Computed values

SrSnTi₂O₆ in #123
functional: PBEsol
remark: doubtful
electron band mass: 0.59 m_e

Ga₂AlN₃ in #156, +1.5% [112̄0] uniaxial strain
functional: r2SCAN+D3(BJ)
electron band mass: 0.21 m_e

Cd₅STe₄ in #160, +1.6% strain along [112̄0], no Poisson relaxation
functional: PBEsol
remark: doubtful: the gap is so narrow that the bands may be inverted
electron band mass: 0.05 m_e

Tl₂BrI in #123
functional: PBEsol
electron band mass: 0.31 m_e

KAlSiO4 in P31c, -3% biaxial strain in the (0001) plane
functional: PBEsol
electron band mass: 0.48 m_e

In₂GaAl₃As₆ in #8
functional: PBE
electron band mass: 0.04 m_e

Li7NbO6 in R3, +3% biaxial strain in the (10-10) plane, other dimensions held
functional: PBEsol
remark: doubtful
electron band mass: 2.48 m_e

In3BAl2N6 in Cm
functional: PBE
electron band mass: 0.16 m_e